Calculated properties

DFT (r2SCAN) predicts that Sr<sub>2</sub>La<sub>10</sub>Ga<sub>10</sub>HfSiO<sub>36</sub> (P3, No. 143) has an ε<sub>misfit</sub> on GaN(0001) (best match with symmetry retained) of 0.1 %, an area of the smallest interface cell matching the GaN(0001) substrate to within 2% of 26 Å², a misfit strain ε on the GaN(0001) substrate (optimal simple match with symmetry preserved) of 0.1 % and an ε<sub>misfit</sub> on GaN(0001) (best simple lattice match) of 0.1 %.

DFT (r2SCAN) predicts that NH<sub>4</sub>Lu<sub>2</sub>Be<sub>2</sub>F<sub>11</sub> (P6<sub>3</sub>, No. 173) has an ε<sub>misfit</sub> on GaN(0001) (best match with symmetry retained) of 3.7 %, an area of the smallest interface cell matching the GaN(0001) substrate to within 2% of 114 Å², a misfit strain ε on the GaN(0001) substrate (optimal simple match with symmetry preserved) of 3.7 % and an ε<sub>misfit</sub> on GaN(0001) (best simple lattice match) of 3.7 %.

DFT (r2SCAN) gives Na<sub>3</sub>LuF<sub>6</sub> (R3, No. 146) an ε<sub>misfit</sub> on GaN(0001) (best match with symmetry retained) of 3.4 %, an area of the smallest interface cell matching the GaN(0001) substrate to within 2% of 114 Å², a misfit strain ε on the GaN(0001) substrate (optimal simple match with symmetry preserved) of 3.4 % and an ε<sub>misfit</sub> on GaN(0001) (best simple lattice match) of 3.4 %.